{"compound": "Ir4Si5", "space_group": "P21/m", "method": "r²SCAN + spin-orbit coupling", "remark": "The undoped crystal's own electrons and holes change the coefficient by 10 μV/K or more up to 10²¹ per cm³ at 300 K, up to 10²¹ at 600 K and up to 10²¹ at 900 K, and the second set's often at heavier doping and lower temperature too. Those values, of which some even have their sign reversed, hang on the overlap, and on giving electrons and holes the same relaxation time. HSE06 gives these bands no gap", "intrinsic Seebeck coefficient along the direction of highest electrical conductivity at 300 K [uV/K]": 0, "intrinsic Seebeck coefficient along the direction of highest electrical conductivity at 600 K [uV/K]": 0, "intrinsic Seebeck coefficient along the direction of highest electrical conductivity at 900 K [uV/K]": 0, "intrinsic Seebeck coefficient along the second most conductive axis at 300 K [uV/K]": -3, "intrinsic Seebeck coefficient along the second most conductive axis at 600 K [uV/K]": -6, "intrinsic Seebeck coefficient along the second most conductive axis at 900 K [uV/K]": -10}
{"compound": "gallium(III) sulfide (Ga2S3)", "space_group": "I41md", "method": "DFT-r2SCAN", "n (E ⊥ c)": 2.180, "refractive index for light polarized along the c axis": 2.135}
{"compound": "Cu2ZnGeTe2S2", "space_group": "C2", "method": "DFT-r2SCAN", "Fröhlich coupling constant α for holes": 0.292, "polaronic binding energy of a hole [meV]": 8.6, "m* (hole polaron) [m_0]": 0.85, "effective LO phonon energy ħω_LO [meV]": 29}
{"compound": "BiAl2S4", "space_group": "P4/nnc", "method": "DFT-r2SCAN", "mean on-site interatomic force constant (IFC) for Bi [N/m]": 94, "mean on-site interatomic force constant (IFC) for Al [N/m]": 207, "mean on-site interatomic force constant (IFC) for S [N/m]": 144}
{"compound": "FeZrTe", "space_group": "F-43m", "method": "r²SCAN + spin-orbit coupling", "remark": "The undoped crystal's own electrons and holes change the coefficient by 10 μV/K or more up to 10¹⁸ per cm³ at 900 K, and the second set's often at heavier doping and lower temperature too. Those values hang on the gap, and on giving electrons and holes the same relaxation time. r2SCAN usually makes a gap too narrow. HSE06 gives these bands a gap of 1.77 eV", "undoped Seebeck coefficient at 900 K [uV/K]": 163}
{"compound": "LaMnN2", "space_group": "Pmmn", "system": "at a temperature of 600 K", "method": "DFT-r2SCAN", "median phonon group velocity (heat-carrying modes, minimum-κ direction) [km s⁻¹]": 2.8, "median phonon lifetime (heat-carrying modes, minimum-κ direction) [ps]": 13}
{"compound": "CsNiBr3", "space_group": "P63/mmc", "method": "r²SCAN+U+rVV10", "energy above hull (E_hull) [meV per atom]": 0.0, "theoretical density [g/cm³]": 4.78}
{"compound": "Heusler Rh2CuSn", "space_group": "Fm-3m", "method": "DFT-r2SCAN", "ħω_p [eV]": 5.1, "vF,rms [×10⁶ m/s]": 0.60, "N(EF) for both spins [per eV per atom]": 0.40, "λe-ph": 0.10, "λtr": 0.11, "median phonon energy weighted by α_tr²F(ω)/ω [meV]": 15}
{"compound": "PbFCl-type lead fluoroiodide", "method": "r²SCAN+rVV10", "mean on-site interatomic force constant (IFC) for Pb [N/m]": 63, "mean on-site interatomic force constant (IFC) for I [N/m]": 43, "mean on-site interatomic force constant (IFC) for F [N/m]": 46}
{"compound": "SrLaAgTe3", "space_group": "Cmcm", "method": "r²SCAN+rVV10 and r²SCAN", "Raman shift Δν̃ of the most intense peak [cm^-1]": 133, "area % of the strongest Raman peak": 33, "Raman efficiency (strongest line) [×10⁻⁹ per cm per sr]": 1100, "summed Raman efficiency ΣS_i (all peaks) [×10⁻⁹ per cm per sr]": 3300, "isotropic average of the electronic dielectric tensor": 7.68}
{"compound": "AlCrF6", "space_group": "R-3", "method": "DFT-HSE06", "electronic contribution to the dielectric constant": 2.20, "refraction index": 1.48, "birefringence δ": 0.008, "below-gap reflectance": 0.038, "high-frequency polarizability α∞ [Å³ per formula unit]": 6.12}
{"compound": "Zn4In2O7", "space_group": "P63/mmc", "method": "DFT-r2SCAN", "maximum polar LO phonon wavenumber [cm^-1]": 759}
{"compound": "Ag2FeAlO4", "space_group": "P-3m1", "system": "at a temperature of 600 K", "method": "r²SCAN+U", "lattice thermal conductivity κL of an individual 100 nm crystallite along the a axis [W/m·K]": 9.0, "κL along b in a single 100 nm grain [W/m·K]": 9.0, "c-axis lattice thermal conductivity of a single 100 nm grain [W/m·K]": 7.1}
{"compound": "Ag2SnTeS2", "space_group": "Imm2", "method": "r²SCAN+rVV10 and r²SCAN", "remark": "signs depend on the cell's orientation", "piezoelectric charge constant (d15) [pC/N]": -11.6, "piezoelectric charge constant (d24) [pC/N]": 15.3, "piezoelectric charge constant (d31) [pC/N]": -8.9, "piezoelectric charge constant (d32) [pC/N]": 6.8, "piezoelectric charge constant (d33) [pC/N]": 4.9}
{"compound": "lanthanum pentaphosphide (LaP5)", "space_group": "P21/m", "system": "at a temperature of 600 K", "method": "DFT-r2SCAN", "lattice thermal conductivity [W/m·K]": 1.3, "κ_lat without phonon-isotope scattering [W/m·K]": 1.3, "lattice thermal conductivity at a grain size of 100 nm [W/m·K]": 1.1, "thermal diffusivity α (lattice only) [mm²/s]": 0.71, "volumetric specific heat at constant volume [MJ/(m³ K)]": 1.82, "Cv-weighted anharmonic phonon linewidth as % of frequency": 3.7}
{"compound": "Cu2HgSnTeS3", "space_group": "Cm", "system": "hole-type charge carriers", "method": "r²SCAN + spin-orbit coupling", "remark": "The undoped crystal's own electrons and holes change the coefficient by 10 μV/K or more up to 10¹⁹ per cm³ at 300 K, up to 10²⁰ at 600 K and up to 10²⁰ at 900 K, and the second set's often at heavier doping and lower temperature too. Those values, of which some even have their sign reversed, hang on the gap, and on giving electrons and holes the same relaxation time. r2SCAN usually makes a gap too narrow. HSE06 gives these bands a gap of 0.51 eV", "absolute Seebeck coefficient S(T = 300 K) at doping level N = 1e+18 cm⁻³ [uV/K]": -37, "absolute Seebeck coefficient S(T = 300 K) at doping level N = 1e+19 cm⁻³ [uV/K]": 132, "absolute Seebeck coefficient S(T = 300 K) at doping level N = 1e+20 cm⁻³ [uV/K]": 153, "absolute Seebeck coefficient S(T = 300 K) at doping level N = 1e+21 cm⁻³ [uV/K]": 71}
{"compound": "SrP", "space_group": "P-62m", "method": "r²SCAN and r²SCAN+rVV10", "maximum Pockels coefficient r_max [pm/V]": 0.38, "maximum electro-optic figure of merit n³r [pm/V]": 5.36, "largest electro-optic n³r normalised to the permittivity along the field [pm/V]": 0.56}
{"compound": "BaPdWO6", "space_group": "P312", "method": "DFT-r2SCAN", "remark": "signs depend on the cell's orientation", "lattice-mediated part of the Pockels coefficient r22 [pm/V]": 1.92, "lattice-mediated part of the Pockels coefficient r41 [pm/V]": -0.78}
{"compound": "BiZnInS4", "space_group": "Imma", "system": "conduction electrons", "method": "r²SCAN + spin-orbit coupling", "remark": "The undoped crystal's own electrons and holes change the coefficient by 10 μV/K or more up to 10¹⁸ per cm³ at 900 K, and the second set's often at heavier doping and lower temperature too. Those values hang on the gap, and on giving electrons and holes the same relaxation time. r2SCAN usually makes a gap too narrow. HSE06 gives these bands a gap of 1.20 eV", "(PF/τ)_max (300 K) [×10¹⁰ W/(m K² s)]": 2.6, "(PF/τ)_max (600 K) [×10¹⁰ W/(m K² s)]": 10, "(PF/τ)_max (900 K) [×10¹⁰ W/(m K² s)]": 22}
{"compound": "BaPtIn2", "space_group": "Cmcm", "method": "DFT-r2SCAN", "electrical resistivity at 300 K [μΩ-cm]": 29.0}
{"compound": "rock-salt GeSe", "space_group": "Fm-3m", "system": "electrons", "method": "r²SCAN + spin-orbit coupling", "remark": "The undoped crystal's own electrons and holes change the coefficient by 10 μV/K or more up to 10¹⁹ per cm³ at 300 K, up to 10¹⁹ at 600 K and up to 10²⁰ at 900 K, and the second set's often at heavier doping and lower temperature too. Those values, of which some even have their sign reversed, hang on the gap, and on giving electrons and holes the same relaxation time. r2SCAN usually makes a gap too narrow. HSE06 gives these bands a gap of 0.14 eV", "absolute Seebeck coefficient S(T = 600 K) at doping level N = 1e+18 cm⁻³ [uV/K]": 27, "absolute Seebeck coefficient S(T = 600 K) at doping level N = 1e+19 cm⁻³ [uV/K]": -102, "absolute Seebeck coefficient S(T = 600 K) at doping level N = 1e+20 cm⁻³ [uV/K]": -193, "absolute Seebeck coefficient S(T = 600 K) at doping level N = 1e+21 cm⁻³ [uV/K]": -116}
{"compound": "Ga2SiTe", "space_group": "I-42d", "method": "HSE06 + spin-orbit coupling", "intrinsic a-axis conductivity per unit relaxation time (σa/τ) at T = 900 K [×10¹⁸ per Ω m s]": 0.0038, "intrinsic c-axis conductivity normalised by the relaxation time τ at 900 K [×10¹⁸ per Ω m s]": 0.0027}
{"compound": "NbCoP", "space_group": "Pnma", "method": "DFT-r2SCAN", "remark": "without LO-TO splitting", "highest Γ-point phonon frequency [cm^-1]": 415}
{"compound": "Cu2GaBSe4", "space_group": "I-4", "system": "hole-type charge carriers", "method": "HSE06 + spin-orbit coupling", "absolute Seebeck coefficient S(T = 600 K) at doping level N = 1e+18 cm⁻³ [uV/K]": 615, "absolute Seebeck coefficient S(T = 600 K) at doping level N = 1e+19 cm⁻³ [uV/K]": 419, "absolute Seebeck coefficient S(T = 600 K) at doping level N = 1e+20 cm⁻³ [uV/K]": 237, "absolute Seebeck coefficient S(T = 600 K) at doping level N = 1e+21 cm⁻³ [uV/K]": 106}
{"compound": "Zr2NiAs2", "space_group": "P63/mmc", "method": "DFT-r2SCAN", "r.m.s. amplitude of thermal vibration of Zr along the c-axis at T = 298 K [Å]": 0.071, "298 K rms displacement ⟨u_⊥c²⟩^(1/2) of zirconium atoms [Å]": 0.079, "r.m.s. amplitude of thermal vibration of Ni along the c-axis at T = 298 K [Å]": 0.125, "298 K rms displacement ⟨u_⊥c²⟩^(1/2) of nickel atoms [Å]": 0.066, "r.m.s. amplitude of thermal vibration of As along the c-axis at T = 298 K [Å]": 0.078, "298 K rms displacement ⟨u_⊥c²⟩^(1/2) of arsenic atoms [Å]": 0.065}
{"compound": "Ga4BiAs3", "space_group": "Amm2", "method": "r²SCAN + spin-orbit coupling", "remark": "The undoped crystal's own electrons and holes change the coefficient by 10 μV/K or more up to 10¹⁹ per cm³ at 300 K, up to 10²⁰ at 600 K and up to 10²⁰ at 900 K, and the second set's often at heavier doping and lower temperature too. Those values, of which some even have their sign reversed, hang on the overlap, and on giving electrons and holes the same relaxation time. r2SCAN can close a real gap. HSE06 gives these bands a gap of 0.04 eV", "undoped Seebeck coefficient at 300 K [uV/K]": 5, "undoped Seebeck coefficient at 600 K [uV/K]": -20, "undoped Seebeck coefficient at 900 K [uV/K]": -46}
{"compound": "NdRuAsO", "space_group": "P4/nmm", "system": "hole-type charge carriers", "method": "r²SCAN + spin-orbit coupling", "remark": "The undoped crystal's own electrons and holes change the coefficient by 10 μV/K or more up to 10²¹ per cm³ at 300 K, up to 10²¹ at 600 K and up to 10²¹ at 900 K, and the second set's often at heavier doping and lower temperature too. Those values hang on the overlap, and on giving electrons and holes the same relaxation time. r2SCAN can close a real gap. In the DFT code and without spin-orbit coupling, HSE06 gives these bands no gap", "absolute Seebeck coefficient S(T = 900 K) at doping level N = 1e+18 cm⁻³ [uV/K]": 5, "absolute Seebeck coefficient S(T = 900 K) at doping level N = 1e+19 cm⁻³ [uV/K]": 5, "absolute Seebeck coefficient S(T = 900 K) at doping level N = 1e+20 cm⁻³ [uV/K]": 5, "absolute Seebeck coefficient S(T = 900 K) at doping level N = 1e+21 cm⁻³ [uV/K]": 4}
{"compound": "ZnCo2O4", "space_group": "Fd-3m", "system": "at 600 K", "method": "r²SCAN+U", "lattice thermal conductivity [W/m·K]": 26, "κ_lat without phonon-isotope scattering [W/m·K]": 26, "lattice thermal conductivity at a grain size of 100 nm [W/m·K]": 14, "thermal diffusivity α (lattice only) [mm²/s]": 6.5, "volumetric specific heat at constant volume [MJ/(m³ K)]": 3.97, "Cv-weighted anharmonic phonon linewidth as % of frequency": 0.77}
{"compound": "NZP-type CsHf2(PO4)3", "system": "at a temperature of 300 K", "method": "DFT-r2SCAN", "wavenumber below which modes carry 50% of the heat in a polycrystal with 100 nm grains [cm^-1]": 69, "wavenumber below which modes carry 90% of the heat in a polycrystal with 100 nm grains [cm^-1]": 189}
{"compound": "defect chalcopyrite CdGa2Te4", "space_group": "I-4", "method": "r²SCAN+rVV10", "energy above hull (E_hull) [meV per atom]": 0.0, "E_coh [eV per atom]": 2.93, "theoretical density [g/cm³]": 5.66, "formation enthalpy with spin-orbit coupling [eV per atom]": -0.436, "lab value": "density = 5.77 g/cm³ (defect chalcopyrite)"}
{"compound": "CaTa2O3(PO4)2", "space_group": "C2/c", "system": "at a temperature of 300 K", "method": "DFT-r2SCAN", "wavenumber below which modes carry 50% of the heat in a polycrystal with 100 nm grains [cm^-1]": 71, "wavenumber below which modes carry 90% of the heat in a polycrystal with 100 nm grains [cm^-1]": 295}
{"compound": "BaV6O11", "space_group": "Cmcm", "method": "r²SCAN+U", "O a-axis RMS displacement at 298 K [Å]": 0.076, "rms displacement of O along the b axis at 298 K [Å]": 0.077, "r.m.s. amplitude of thermal vibration of O along the c-axis at T = 298 K [Å]": 0.072}